With LAK on r2SCAN geometries, we obtain for an O atom (bonded to 1 In and 2 Ga; 3.14 Å from the defect) at an O vacancy (charge +2; the missing O was bonded to 1 In, 1 Ga and 1 Zn; nearest metals Zn at 2.0 Å, Ga at 2.3 Å, In at 2.5 Å, Ga at 3.1 Å and Ga at 3.3 Å) in InGaZnO₄ in the amorphous state (remark: such values missed their lab check; a learned potential made the glass) a nuclear quadrupole coupling constant C_Q of ¹⁷O of 5.18 MHz.